When Co3GeSi (space group Cmcm) (-1.6% biaxial strain in the (001) plane) is calculated with AM05, the net spin moment is 0.25 μB per atom.
We ran HSE06 on TaIr2Al5 (space group #139) (keeping the TaCo2Al5 lattice) and found that its mean density of states in a window of roughly ±0.2 eV centred on EF is 0.081 states/eV per atom, its arithmetic mean of the Voigt and Reuss shear moduli is 152.5 GPa, its Young's modulus E in the Hill approximation is 382.9 GPa, its elastic constant C11 is 457.1 GPa, its elastic constant C12 is 186.5 GPa and its elastic constant C13 is 173.0 GPa.
We ran PET-OMat-S (machine-learned potential) on WMoIrCu (space group #25) (at a pressure of 5 GPa) and found that its volume is 14.3 Å3/atom.
When rock-salt InN (space group Fm-3m) is calculated with PET-OMAD-S (machine-learned potential), the arithmetic mean of the Voigt and Reuss shear moduli is 99.70 GPa, the Young's modulus E in the Hill approximation is 250.7 GPa, the elastic constant C11 is 270.6 GPa, the elastic constant C12 is 122.7 GPa, the elastic constant C44 is 121.8 GPa and the Hill-averaged Poisson ratio is 0.257.